Within DD-r2SCAN, Ga on Si's site next to interstitial Na in α-quartz SiO2 (P3221) (in its lowest form at each charge) (remark: not checked against measurements) is found to have a lowest principal value of the elastic dipole (positive if it expands the crystal) (charge 0) of 2.6 eV, a middle principal value of the elastic dipole (positive if it expands the crystal) (charge 0) of 4.2 eV and a highest principal value of the elastic dipole (positive if it expands the crystal) (charge 0) of 10.4 eV.
Within r2SCAN+rVV10, the band of the Al-O stretch of O bonded to Al and two Hf (mixed with the skeletal bend at Hf bonded to C and six O; one mode per cell) at the reacting site after the step O-H* + AlMe3 → O-AlMe2* + CH4 on hydroxyl-terminated monoclinic HfO2(-111) with 2.3 terminal and 2.3 bridged OH per nm² (1.3 nm² cell) (remark: not checked against measurements; the product may have lower forms) is found to have an infrared intensity (per cell, field normal to the surface) of 110 km/mol.
a shorted FeCAP made of (001)-oriented Pca21 ZrO2 and W(110) electrodes (8 cation planes thick, bcc W strained to fit the film, abrupt single-domain model, polarization counted from cubic fluorite, with 1/2 O removed and 1/2 F added for each outermost cation at its top interface, polarized toward the top interface, at the interface that the polarization points toward) was studied in r2SCAN+rVV10 (remark: not checked against measurements), where its areal density of contacts from the film's Zr to the electrode's W equals 27.5 per nm², its shortest length of contacts from the film's Zr to the electrode's W equals 2.78 Å and its mean length of contacts from the film's Zr to the electrode's W equals 3.24 Å.
CNH2 on the mixed aluminum/ruthenium-terminated RuAl (110) surface was studied in rev-vdW-DF2, where its shortest bond from adsorbate C to surface Ru equals 1.97 Å, its shortest bond from adsorbate C to surface Al equals 2.53 Å, its C-N bond length within the adsorbate equals 1.34 Å and its N-H bond length within the adsorbate equals 1.02 Å.
Within transition-state theory on PBEsol, an isolated Zn adatom at a close-packed step edge of Ta(110) (remark: the same calculation in r2SCAN+rVV10 missed its lab check on barriers) is found to have a rate per path of hopping along the step's foot (25 °C) of 9.1e+07 s⁻¹, a rate per path of hopping along the step's foot (100 °C) of 6.8e+08 s⁻¹, a rate per path of hopping along the step's foot (250 °C) of 6.8e+09 s⁻¹ and a rate per path of hopping along the step's foot (400 °C) of 2.4e+10 s⁻¹.
Within r²SCAN, Li_i in amorphous Ni60Nb40 (relaxed from the largest voids, mean over sites) (remark: not checked against measurements; a learned potential made the glass; some hops don't start from their lowest state) is found to have a solution energy at the easiest hop's saddle (against bulk Li) of 1.98 eV.
A Zn atom (bonded to 4 O; 2.09 Å from the defect) at an O vacancy (charge 0; the missing O was bonded to 2 Ga and 1 Zn; nearest metals Ga at 1.2 Å, Ga at 1.6 Å, Zn at 2.1 Å, Zn at 2.8 Å and Ga at 3.2 Å) in amorphous oxide of Ga and Zn in the atomic ratio 1:1 was studied in HSE06 on r2SCAN geometries (remark: such values missed their lab check; a learned potential made the glass), where its quadrupole coupling C_Q of ⁶⁷Zn equals -20.5 MHz.
Within rev-vdW-DF2, the elementary step CH2N(CH)CH2CH2N* → CHN(CH)CH2CH2N* + H* at the Co/Si-terminated (110) surface of CoSi2 is found to have a C-H distance in the transition state (breaking bond) of 1.72 Å, a magnitude of the transition state's imaginary frequency (rigid slab) of 683 cm-1, a net Bader charge on the adsorbate in the transition state of -2.89 e and a zero-point correction to the forward barrier of -0.17 eV.